optB88-vdW on rev-vdW-DF2 geometries gives an ordered monolayer of the thiol C11H25NS (R-SH → RS* + H*, R = 11-aminoundecyl, H* on a surface anion) on bare monoclinic HfO2(001) (remark: this kind of calculation missed its lab check) a packing density with the lower energy per molecule (2.53 vs. 3.79) of 3.79 molecules/nm².
rev-vdW-DF2//r²SCAN+rVV10 gives the reaction N-H* + AlBr3 → N-AlBr2* + HBr (first ligand exchange) on β-Si3N4(0001) (NH2: 6.0/nm², NH: 6.0/nm²) (slab area 1.50 nm² per cell) (remark: not checked against measurements) an adsorption energy prior to reaction (negative values indicate binding) of -2.19 eV, a reaction energy with reactants and products at infinite separation of -0.50 eV, an overall reaction energy at the most favourable site found (isolated reactants → isolated products) of -0.71 eV, an energy of the adsorbed products relative to the separated reactants, prior to desorption of -0.92 eV and an energy cost of releasing the product molecule from the surface into the gas phase of 0.43 eV.
r²SCAN+rVV10 predicts that GaN(10-10) terminated by one OH per top Ga and one H per top N, after OH→F substitution of 6.1 per nm² (0.99 nm^2 surface supercell) (remark: from a provisional projection) has an initial mean ICOHP of intact Ga–N backbonds, surface Ga later bonded to 1 added F of -5.52 eV and a mean ICOHP of the intact Ga–N back bonds after modification, for surface Ga bonded to 1 added F of -5.58 eV.
r²SCAN on r²SCAN+rVV10 geometries gives a surface Co atom (bonded to H and 9 Co, and to B of the adsorbate; 0.1 Å above the adsorbate-free surface's top heavy atom; one of 2 alike) beside the adsorbed product of the step B2H6 → H* + B2H5* (B2H6 dissociates at its B-H bond) on bare (0001)-oriented cobalt surface (surface concentration Γ = 1.19 nm⁻²) (remark: the product may have lower forms) a net Bader charge of the cobalt atom in the ground state of 0.09 e, a Bader charge on Co in the core-hole state, including the charge of the hole of -0.03 e, a ground-state μ_spin(Co) of 1.66 μB and a site-resolved Co spin moment after core-hole creation of 0.35 μB.
a mean-field microkinetic model on optB88-vdW//rev-vdW-DF2 (worse than guessing on published processes) gives thermal (plasma-free) ALD of Ru on Ru(0001), Ru(CH2CHCHCH2)(CO)3 + HCOOH chemistry (doses: 10 Pa for 2 s then 100 Pa for 10 s, with 5 s purges) (remark: this model missed its lab check; the precursor already loosens a ligand as it lands; the model has no sink for the precursor's carbon, so any that stays limits growth; self-limited growth, with solid C favoured) a net growth per cycle of ruthenium at a deposition temperature of 300 °C of 0.20 atoms/nm².
DFT (r2SCAN) predicts that an O atom (bonded to 3 Ga; 2.85 Å from the defect) at interstitial H (charge +1; as a hydroxyl; nearest metals Ga at 2.5 Å, Ga at 2.6 Å, Ga at 2.6 Å, Ga at 3.1 Å and Ga at 3.2 Å) in amorphous In-Ga-Zn oxide (In:Ga:Zn = 1:4:1) (remark: such values missed their lab check; a learned potential made the glass) has a ¹⁷O quadrupolar coupling constant C_Q of 5.01 MHz and an asymmetry ηQ of the quadrupole coupling tensor of 0.51.
hybrid DFT (HSE06) gives a phosphorus substitutional on indium (P_{In}) in Al3InAs4 [P-43m] (ordered phase of the alloy) a most positive stable charge of 2 e and a minimum stable charge q_min of -1 e.
rev-vdW-DF2 gives the band of the O-H stretch of weakly hydrogen-bonded OH bonded to two Al (the higher in wavenumber of 2 such; one mode per cell) at the reacting site before the step O-H* + O-SiMe2(NMe2)* → (O)2SiMe2* + HNMe2 (earlier: SiMe2(NMe2)2 binds at O-H and loses NMe2 as HNMe2) on hydroxylated (0001) surface of α-Al2O3 at a bridging OH coverage of 15.3 nm⁻² (supercell cross-section 1.4 nm²) (remark: such values missed their lab check in r2SCAN+rVV10) a harmonic vibrational frequency of 3756 cm⁻¹.
PBEsol (partly with r²SCAN force constants) + T-matrix predicts that an arsenic substitutional on oxygen (As_{O}) in wurtzite beryllium oxide (in the q = -1 charge state) (remark: not checked against measurements; the defect's scattering is probably a little low; a charged defect's resonance can depend on the cell's size; the change in the bonds probably reaches beyond the atoms calculated) has a frequency of the lowest phonon-scattering resonance, sharp or broad, determined from scattering phase shifts of 5.1 THz.
RPBE on r²SCAN+rVV10 geometries predicts that a shorted capacitor of polar (Pca21) Hf0.5Zr0.5O2 (001) between O-ended IrO2(100) electrodes (8 cation planes thick, ordered alloy, rutile IrO2 strained to fit the film, abrupt single-domain model, polarization counted from cubic fluorite, with 1 O added for each outermost cation at its top interface, polarized away from the top interface) (remark: not checked against measurements; the film became distorted at an interface) has an out-of-plane electric field E_film (negative if opposed to the polarization P) of -10.6 MV/cm.
hybrid DFT (HSE06) predicts that an iridium substitutional on zinc (Ir_{Zn}) in Zn4SeS3 [P-43m] (ordered phase of the alloy) has an E_ZPL (electron capture, initial charge +1) of 2.12 eV, a lattice reorganization energy λ (e⁻ capture, initial q = +1) of 0.38 eV, a mean phonon energy ħω for electron capture at q = +1 of 32 meV, a lower bound to the Huang-Rhys S factor for electron capture at a centre in charge state +1 of 11.9, a classical CC-diagram barrier to nonradiative electron trapping by a defect of charge +1 of 2.03 eV and a PL peak position for radiative electron capture by the +1 charge state of 1.74 eV.
harmonic transition-state theory on rev-vdW-DF2 gives the reaction ScHCp2* + H* → ScCp2* + H2* on Al/Sc-terminated Al3Sc(111) (remark: this method missed its lab check on barriers; an adsorbate's ring lies on the surface, and has nearly left its metal; only an estimate, as no saddle converged) a log10 k_fwd (s⁻¹ per site, unit coverages) at 200 °C of 0.2, a log10 k_fwd (s⁻¹ per site, unit coverages) at 300 °C of 2.4 and a log10 k_fwd (s⁻¹ per site, unit coverages) at 400 °C of 4.0.
DFT (r2SCAN) predicts that the selenium-beryllium pair (Se_{As}–Be_{Ga}) in zinc blende gallium arsenide [F-43m] (charge 0, atom: Ga with 3 As at 2.44 to 2.45 Å and 1 Se at 2.55 Å, 2.6 Å from the defect) has a net Bader charge on Ga in the ground state of 0.72 e and a Bader charge difference Δq of Ga (defective minus pristine crystal) of 0.05 e.
RPBE predicts that Cu (fcc) sigma-9 (114)[1-10] symmetric tilt boundary containing In (areal solute density 1/1.08 nm⁻²) (remark: only its sign in r2SCAN was checked against measurements) has a Rice-Wang ΔW_sep per solute, most favorable free-surface site on either side of the fracture (< 0 embrittling) of -0.59 eV.
rev-vdW-DF2 predicts that the reaction SiH3N(CH3)2* → N(CH3)2* + SiH3* on Si-terminated C54-TiSi2(111) precovered with 8.8 Si per nm² (1.36 nm² cell) has a breaking N-Si bond distance at the TS of 2.05 Å, an imaginary frequency of the transition state (magnitude, rigid slab) of 166 cm⁻¹, a net Bader charge of the adsorbate at the transition state of -0.33 e and a zero-point vibrational energy correction to the forward reaction barrier of -0.02 eV.
B3LYP-D4/C-PCM predicts that the second transition state in the aqueous cleavage of the Si-O bond of Si(C6H5)(OH)2-OSiH3 (a cluster model of a low-k film or a silane's monolayer) by HF with H3O⁺ (3 further explicit waters, etchant at 1 mol/L, its parts already together, associative path; at this point: H transfer) has a Si(central)–O(leaving) bond length of 1.837 Å and an imaginary frequency magnitude of 464 cm⁻¹.
DFT (r2SCAN) predicts that a Ga atom (bonded to 5 O; 3.92 Å from the defect) at an O vacancy (charge +2; the missing O was bonded to 1 Ga and 3 Zn; nearest metals Ga at 2.1 Å, Zn at 2.2 Å, Zn at 2.3 Å, Zn at 2.4 Å and Zn at 3.7 Å) in amorphous ternary oxide containing gallium and zinc in a mole ratio of 1 to 1 (remark: such values missed their lab check; a learned potential made the glass) has a C_Q(⁷¹Ga) of -20.2 MHz and an asymmetry ηQ of the quadrupole coupling tensor of 0.86.
DFT (r2SCAN) predicts that a Ga atom (neighbours O at 1.84, 1.84 and 1.85 Å; H at 1.67 Å; nearest metal Zn at 3.04 Å; 1.67 Å from the defect) at an O vacancy holding one H (charge +1; as H on metal; the missing O was bonded to 1 Ga and 2 Zn; nearest metals Ga at 1.7 Å, Zn at 1.9 Å, Zn at 2.1 Å, Ga at 3.2 Å and Zn at 3.2 Å) in amorphous Ga-Zn oxide (Ga:Zn = 1:5) (remark: not checked against measurements; a learned potential made the glass; without the cell's charged background, about 0.2 eV higher per unit of positive charge; with the core hole its sign may differ) has an initial-state Ga 1s core-level shift (CLS) from the mean Ga binding energy in the defect-free film of 0.69 eV and a ΔEB(Ga 1s, initial state) with respect to the same site in the defect-free cell of 0.80 eV.
TASK on r²SCAN geometries predicts that Si3Ge (P-4m2) with Bi on 0.521% of the Si sites (1.9×10²⁰ cm⁻³) (ordered alloy, periodic array of neutral dopants, site beside 2 Si and 2 Ge, at the undoped r2SCAN lattice, site symmetry mm2, no spin-orbit coupling) (remark: not checked against measurements; another form is close in energy, and other methods may prefer it) has an εF − εc for rigid undoped-host bands at matched electron concentration of 0.267 eV and a density of states at EF with the host bands unperturbed and EF shifted to give the same electron concentration of 1.8e+21 per eV per cm³.
rev-vdW-DF2 predicts that CH2N(CH)CH2CH2N adsorbed on the Co/Si termination of CoSi2(110) has a smallest bond length between C of the adsorbate and Si of the surface of 1.90 Å, a smallest bond length between C of the adsorbate and Co of the surface of 1.97 Å, a smallest bond length between N of the adsorbate and Co of the surface of 2.04 Å, a smallest bond length between N of the adsorbate and Si of the surface of 1.76 Å, a longest carbon-nitrogen bond length in the adsorbate of 1.48 Å and a C-C bond length of the adsorbed species of 1.55 Å.
optB86b-vdW on r²SCAN geometries predicts that a rhodium substitutional on molybdenum (Rh_{Mo}) in molybdenum disilicide [I4/mmm] (rich limits from the elemental reference phases or the onset of spontaneous vacancy formation, neglecting secondary compound phases) (remark: not checked against measurements; may not be converged with the cell's size) has a dissolution energy of Rh from bulk Rh (Mo-rich) of 1.04 eV and a dissolution energy of Rh from bulk Rh (Si-rich) of -0.34 eV.
ωB97M-V//ωB97X-D3(BJ) predicts that the gas-phase abstraction reaction of F atoms with Hf(CH3O)4 to give Hf(CH3O)3(HCHO) and HF (remark: this method missed its lab check on activation energies; the saddle lies below the separated products) has an activation enthalpy at 298 K relative to the separated reactants on the doublet surface of -180.4 kJ mol⁻¹.
a mean-field microkinetic model on r²SCAN+rVV10//rev-vdW-DF2 (worse than guessing on published processes) gives thermal ALD of TiN on N/Ti-terminated TiN(100) from Ti(CH3)2Cp2, then (CH3)2NNH2 (doses: 10 Pa for 2 s then 100 Pa for 10 s, with 5 s purges) (remark: this model missed its lab check; the model lacks some of a nitride's states, so a lack of growth may be false; the model has no sink for the precursor's carbon, so any that stays limits growth; self-limited growth) a net growth per cycle of nitrogen at a deposition temperature of 300 °C of 0.38 atoms/nm² and a net growth per cycle of titanium at a deposition temperature of 300 °C of 0.38 atoms/nm².
r²SCAN-D4//ωB97X-D3(BJ) predicts that the gas-phase dissociative ionization e⁻ + YH(tBu)2 → YH(tBu) + tBu⁺ + 2 e⁻ (remark: not checked against measurements) has a thermochemical threshold at 0 K of 9.02 eV.